Compound & Symmetry & Case & Functional & Result \\
\hline
ordered InP$_{0.5}$As$_{0.5}$ & Pmn2$_1$ & - & PBE & cell volume per atom 27.8 A^3/atom \\
ordered Na$_{0.5}$Li$_{0.5}$TaO$_3$ & R3 & magnesium dopant on a sodium site, 1/4 substitution & PET-OMAD-S (machine-learned potential) & substitutional energy -0.75 eV \\